DFT-PBEsol gives Hf<sub>4</sub>RhZn in P4/mmm, tetragonal a theoretical band gap E<sub>g</sub> of 0.00 eV.